ZB gallium arsenide, Ga vacancy (V_{Ga}), charge 0, spin 3/2, about C3v symmetry, nucleus: As with 3 Ga at 2.46 Å, with the most spin | DD-PBE0 on HSE06 geometries (remark: the isotropic part lacks core polarization) | ⁷⁵As isotropic hyperfine coupling constant a_iso 95.4 MHz | axial hyperfine interaction parameter b for ⁷⁵As (where A∥ = a + 2b) 54.2 MHz